Task: estimate the r2SCAN+rVV10 result for the reaction O-H* + MoF6 → O-MoF5* + HF at a full inhibitor layer of (dimethylamino)trimethylsilane (bound by SiMe3(NMe2) + H* → SiC3H9* + C2H7N; 2.7 per nm²), less one molecule per cell, on amorphous Al2O3 surface with an OH density of 7.2 nm⁻² (slab cell with a surface area of 1.11 nm²) (remark: not checked against measurements; one patch of a glass that a learned potential made; the slab has a lower form).
Answer: inhibitor-induced shift in transition-state energy (inhibited minus uninhibited surface, each at its best site) 0.34 eV

Task: estimate the r2SCAN+rVV10 result for the reaction MoF6 → MoF5* + F* at a full inhibitor layer of 3-hexyne (bound by hexyne → C6H9* + ½ H2; 3.3 per nm²) on bare Mo(110) (1.54 nm² cell) (remark: not checked against measurements; the top may be a constrained point on the way into the layer).
Answer: inhibitor-induced shift in transition-state energy (inhibited minus uninhibited surface, each at its best site) 2.55 eV

Task: estimate the optB88-vdW//r2SCAN+rVV10 result for the reaction MoO2Cl2 → MoO2Cl* + Cl* at a full inhibitor layer of butanethiol (bound by BuSH + F* → C4H9S* + HF; 4.2 per nm²), less one molecule per cell, on amorphous HfO2 with 6.7 F per nm² (1.19 nm² cell) (remark: not checked against measurements; an unconfirmed saddle; one patch of a glass that a learned potential made; the slab has a lower form).
Answer: inhibitor-induced shift in transition-state energy (inhibited minus uninhibited surface, each at its best site) 0.79 eV